Calculations on Y3InN (Pm-3m) with phonons alone in r²SCAN, at 300 K yield a r2SCAN electron mean free path at 300 K, including any spin-orbit correction of 9.8 nm and a resistivity due to electron-phonon scattering at 300 K of 24.85 micro-ohm cm.
With phonons alone in r²SCAN, at 300 K, we obtain for Mg2Ag5 (C2/c) a r2SCAN electron mean free path at 300 K, including any spin-orbit correction of 26.1 nm and a ρ_ph(300 K) from r2SCAN with any SOC correction of 4.65 micro-ohm cm.
Calculations on ScZrRu2 (Fm-3m) with phonons alone in r²SCAN, at 300 K yield a r2SCAN electron mean free path at 300 K, including any spin-orbit correction of 27.8 nm and a resistivity due to electron-phonon scattering at 300 K of 4.33 micro-ohm cm.
With phonons alone in r²SCAN, at 300 K, we obtain for Nb4GaC2 (Cmcm) a r2SCAN electron mean free path at 300 K, including any spin-orbit correction of 4.6 nm and a ρ_ph(300 K) from r2SCAN with any SOC correction of 44.76 micro-ohm cm.
With the Boltzmann equation for a metal (on r²SCAN's electron-phonon coupling, with PBEsol's spin-orbit correction), we obtain for SrRhSn3 (I4mm) a r2SCAN electron mean free path at 300 K, including any spin-orbit correction of 9.0 nm, a ρ_ph(300 K) from r2SCAN with any SOC correction of 27.75 micro-ohm cm, a r2SCAN square-wire resistivity ρ (w = 8 nm, T = 300 K, any SOC correction included) of 37.5 micro-ohm cm, a τ_Drude (300 K, r2SCAN, SOC-corrected where applicable) of 12.0 fs, a resistivity anisotropy ρ_max/ρ_min (r2SCAN, with any spin-orbit correction) of 1.52 and a r2SCAN electron-phonon resistivity at 300 K in the lowest-resistivity direction, including any SOC correction of 21.44 micro-ohm cm.
Calculations on YCBr (C2/m) with phonons alone in r²SCAN, at 300 K yield a r2SCAN electron mean free path at 300 K, including any spin-orbit correction of 4.3 nm and a ρ_ph(300 K) from r2SCAN with any SOC correction of 66.21 micro-ohm cm.
Calculations on MgNi2Sb (Fm-3m) with the Boltzmann equation for a metal (on r²SCAN's electron-phonon coupling, with PBEsol's spin-orbit correction) yield a r2SCAN electron mean free path at 300 K, including any spin-orbit correction of 7.2 nm, a resistivity due to electron-phonon scattering at 300 K of 19.86 micro-ohm cm, a r2SCAN square-wire resistivity ρ (w = 8 nm, T = 300 K, any SOC correction included) of 37.6 micro-ohm cm, a τ_Drude (300 K, r2SCAN, SOC-corrected where applicable) of 7.6 fs, a resistivity anisotropy ρ_max/ρ_min (r2SCAN, with any spin-orbit correction) of 1.00 and a r2SCAN electron-phonon resistivity at 300 K in the lowest-resistivity direction, including any SOC correction of 19.86 micro-ohm cm.
With phonons alone in r²SCAN, at 300 K, we obtain for Sc2InO (Cmcm) a r2SCAN electron mean free path at 300 K, including any spin-orbit correction of 6.0 nm and a resistivity due to electron-phonon scattering at 300 K of 45.99 micro-ohm cm.
Calculations on inverse perovskite Ti3InC with phonons alone in r²SCAN, at 300 K yield a r2SCAN electron mean free path at 300 K, including any spin-orbit correction of 4.0 nm and a resistivity due to electron-phonon scattering at 300 K of 43.12 micro-ohm cm.
With phonons alone in r²SCAN, at 300 K, we obtain for KNa8Ag4 (I4/mmm) a r2SCAN electron mean free path at 300 K, including any spin-orbit correction of 21.2 nm and a ρ_ph(300 K) from r2SCAN with any SOC correction of 8.82 micro-ohm cm.
With phonons alone in r²SCAN, at 300 K, we obtain for Pd8CuGe2 (Immm) a r2SCAN electron mean free path at 300 K, including any spin-orbit correction of 12.7 nm and a resistivity due to electron-phonon scattering at 300 K of 13.11 micro-ohm cm.
Calculations on Pd5InAs (P4/mmm) with phonons alone in r²SCAN, at 300 K yield a r2SCAN electron mean free path at 300 K, including any spin-orbit correction of 28.7 nm and a ρ_ph(300 K) from r2SCAN with any SOC correction of 12.77 micro-ohm cm.
With the Boltzmann equation for a metal (on r²SCAN's electron-phonon coupling, with PBEsol's spin-orbit correction), we obtain for TlPb (R-3m) a r2SCAN electron mean free path at 300 K, including any spin-orbit correction of 3.7 nm, a ρ_ph(300 K) from r2SCAN with any SOC correction of 37.79 micro-ohm cm, a r2SCAN square-wire resistivity ρ (w = 8 nm, T = 300 K, any SOC correction included) of 42.8 micro-ohm cm, a τ_Drude (300 K, r2SCAN, SOC-corrected where applicable) of 2.8 fs, a maximum-to-minimum directional resistivity ratio of 1.08 and an electrical resistivity due to phonon scattering at 300 K along the least resistive direction of 35.87 micro-ohm cm.
Calculations on Y2GeAs (Cmcm) with phonons alone in r²SCAN, at 300 K yield a r2SCAN electron mean free path at 300 K, including any spin-orbit correction of 7.3 nm and a ρ_ph(300 K) from r2SCAN with any SOC correction of 56.49 micro-ohm cm.
Calculations on C49-titanium disilicide with phonons alone in r²SCAN, at 300 K yield a r2SCAN electron mean free path at 300 K, including any spin-orbit correction of 13.9 nm and a resistivity due to electron-phonon scattering at 300 K of 17.19 micro-ohm cm. Experimentally, TiSi2 (Cmcm) has a resistivity of 60 μΩ cm (C49).
Calculations on Ta3Cu2 (I4/mmm) with the Boltzmann equation for a metal (on r²SCAN's electron-phonon coupling, with PBEsol's spin-orbit correction) yield a r2SCAN electron mean free path at 300 K, including any spin-orbit correction of 5.1 nm, a ρ_ph(300 K) from r2SCAN with any SOC correction of 26.31 micro-ohm cm, a r2SCAN square-wire resistivity ρ (w = 8 nm, T = 300 K, any SOC correction included) of 30.2 micro-ohm cm, a τ_Drude (300 K, r2SCAN, SOC-corrected where applicable) of 9.8 fs, a maximum-to-minimum directional resistivity ratio of 4.07 and an electrical resistivity due to phonon scattering at 300 K along the least resistive direction of 19.70 micro-ohm cm.
Calculations on ScMo (P4/nmm) with phonons alone in r²SCAN, at 300 K yield a r2SCAN electron mean free path at 300 K, including any spin-orbit correction of 7.7 nm and a ρ_ph(300 K) from r2SCAN with any SOC correction of 18.98 micro-ohm cm.
Calculations on Sc5TeSe5 (C2/m) with the Boltzmann equation for a metal (on r²SCAN's electron-phonon coupling, with PBEsol's spin-orbit correction) yield a r2SCAN electron mean free path at 300 K, including any spin-orbit correction of 4.4 nm, a resistivity due to electron-phonon scattering at 300 K of 48.13 micro-ohm cm, a r2SCAN square-wire resistivity ρ (w = 8 nm, T = 300 K, any SOC correction included) of 51.1 micro-ohm cm, a τ_Drude (300 K, r2SCAN, SOC-corrected where applicable) of 8.4 fs, a resistivity anisotropy ρ_max/ρ_min (r2SCAN, with any spin-orbit correction) of 1.60 and a r2SCAN electron-phonon resistivity at 300 K in the lowest-resistivity direction, including any SOC correction of 39.43 micro-ohm cm.
Calculations on MnP-type rhodium monoarsenide with phonons alone in r²SCAN, at 300 K yield a r2SCAN electron mean free path at 300 K, including any spin-orbit correction of 4.4 nm and a ρ_ph(300 K) from r2SCAN with any SOC correction of 55.12 micro-ohm cm.
Calculations on Cu3AlSe4 (I-42m) with phonons alone in r²SCAN, at 300 K yield a r2SCAN electron mean free path at 300 K, including any spin-orbit correction of 5.5 nm and a ρ_ph(300 K) from r2SCAN with any SOC correction of 37.78 micro-ohm cm.
Calculations on Y5SiSe4 (I4/m) with phonons alone in r²SCAN, at 300 K yield a r2SCAN electron mean free path at 300 K, including any spin-orbit correction of 7.3 nm and a ρ_ph(300 K) from r2SCAN with any SOC correction of 23.70 micro-ohm cm.
With the Boltzmann equation for a metal (on r²SCAN's electron-phonon coupling, with PBEsol's spin-orbit correction), we obtain for Ta4NbC4 (I4/m) a r2SCAN electron mean free path at 300 K, including any spin-orbit correction of 4.4 nm, a ρ_ph(300 K) from r2SCAN with any SOC correction of 41.24 micro-ohm cm, a r2SCAN square-wire resistivity ρ (w = 8 nm, T = 300 K, any SOC correction included) of 60.2 micro-ohm cm, a τ_Drude (300 K, r2SCAN, SOC-corrected where applicable) of 8.0 fs, a maximum-to-minimum directional resistivity ratio of 1.05 and an electrical resistivity due to phonon scattering at 300 K along the least resistive direction of 39.97 micro-ohm cm.
Calculations on Ba2RhZn (P6_3/mmc) with phonons alone in r²SCAN, at 300 K yield a r2SCAN electron mean free path at 300 K, including any spin-orbit correction of 4.0 nm and a resistivity due to electron-phonon scattering at 300 K of 53.93 micro-ohm cm.